Simulation summary

Q: What does r²SCAN give for La3Rh4Si4 (space group I-43m, #217)?
A: The free-carrier plasma energy without interband screening is 2.12 eV, the energy of the lowest plasmon mode is 14.13 eV, the opaque-surface solar absorptance α_sol is 50 %, the visible light transmission (VLT) through a 10 nm film is 29 % and the mean interband ε″ (800–2500 nm) is 24.

Task: estimate the r²SCAN result for V2Rh3Ir3 (space group P-6m2).
Answer: free-carrier plasma energy without interband screening 4.90 eV, lowest principal unscreened plasma frequency 4.54 eV, energy of the lowest plasmon mode 9.19 eV, opaque-surface solar absorptance α_sol 33 %, visible light transmission (VLT) through a 10 nm film 6 % and bandwidth of hyperbolic dispersion 0.00 eV

Q: What does r²SCAN give for ScMoGa (space group Imma)?
A: The free-carrier plasma energy without interband screening is 4.02 eV, the lowest principal unscreened plasma frequency is 3.11 eV, the energy of the lowest plasmon mode is 17.61 eV, the opaque-surface solar absorptance α_sol is 41 %, the visible light transmission (VLT) through a 10 nm film is 21 % and the bandwidth of hyperbolic dispersion is 0.00 eV.

Task: estimate the r²SCAN result for Cu2MgGaS4 (space group I-42m, #121).
Answer: free-carrier plasma energy without interband screening 2.29 eV, lowest principal unscreened plasma frequency 1.77 eV, energy of the lowest plasmon mode 1.36 eV, transparency bandwidth above the plasmon resonance 0.38 eV, opaque-surface solar absorptance α_sol 74 % and visible light transmission (VLT) through a 10 nm film 93 %

Q: What does r²SCAN give for Sc2SbSe (space group Pmmn)?
A: The free-carrier plasma energy without interband screening is 3.29 eV, the lowest principal unscreened plasma frequency is 2.82 eV, the energy of the lowest plasmon mode is 17.20 eV, the opaque-surface solar absorptance α_sol is 62 %, the visible light transmission (VLT) through a 10 nm film is 40 % and the bandwidth of hyperbolic dispersion is 0.00 eV.

Q: What does r²SCAN give for Mg2Pt2Ga3 (space group C2/m, #12)?
A: The free-carrier plasma energy without interband screening is 5.63 eV, the lowest principal unscreened plasma frequency is 3.97 eV, the energy of the lowest plasmon mode is 16.25 eV, the Q_LSP (−ε′/ε″) at 633 nm is 0.19, the opaque-surface solar absorptance α_sol is 38 % and the visible light transmission (VLT) through a 10 nm film is 25 %.

Task: estimate the r²SCAN result for Sc2Ni12Si7 (space group P-3).
Answer: free-carrier plasma energy without interband screening 2.40 eV, lowest principal unscreened plasma frequency 2.18 eV, energy of the lowest plasmon mode 18.81 eV, opaque-surface solar absorptance α_sol 44 %, visible light transmission (VLT) through a 10 nm film 27 % and bandwidth of hyperbolic dispersion 0.00 eV

Q: What does r²SCAN give for Sc3ZrPt2 (space group Pmc2_1, #26)?
A: The free-carrier plasma energy without interband screening is 2.39 eV, the lowest principal unscreened plasma frequency is 2.18 eV, the energy of the lowest plasmon mode is 13.51 eV, the opaque-surface solar absorptance α_sol is 49 %, the visible light transmission (VLT) through a 10 nm film is 28 % and the bandwidth of hyperbolic dispersion is 0.00 eV.

Q: What does r²SCAN give for MnNi4Ga3 (space group R-3m, #166)?
A: The free-carrier plasma energy without interband screening is 5.36 eV, the lowest principal unscreened plasma frequency is 4.17 eV, the energy of the lowest plasmon mode is 15.21 eV, the Q_LSP (−ε′/ε″) at 633 nm is 0.07, the opaque-surface solar absorptance α_sol is 40 % and the visible light transmission (VLT) through a 10 nm film is 35 %.

Task: estimate the r²SCAN result for ScTiPt2Cu2Al2 (space group P-4m2, #115).
Answer: free-carrier plasma energy without interband screening 3.55 eV, lowest principal unscreened plasma frequency 3.49 eV, energy of the lowest plasmon mode 15.54 eV, Q_LSP (−ε′/ε″) at 633 nm 0.01, opaque-surface solar absorptance α_sol 48 % and visible light transmission (VLT) through a 10 nm film 29 %

Task: estimate the r²SCAN result for CaGaGe (space group Imm2).
Answer: free-carrier plasma energy without interband screening 3.04 eV, lowest principal unscreened plasma frequency 2.23 eV, energy of the lowest plasmon mode 13.56 eV, opaque-surface solar absorptance α_sol 51 %, visible light transmission (VLT) through a 10 nm film 28 % and bandwidth of hyperbolic dispersion 0.00 eV

Q: What does r²SCAN give for HfCu2Zn (space group P63/mmc)?
A: The free-carrier plasma energy without interband screening is 4.43 eV, the lowest principal unscreened plasma frequency is 3.49 eV, the energy of the lowest plasmon mode is 14.12 eV, the opaque-surface solar absorptance α_sol is 46 %, the visible light transmission (VLT) through a 10 nm film is 30 % and the bandwidth of hyperbolic dispersion is 0.00 eV.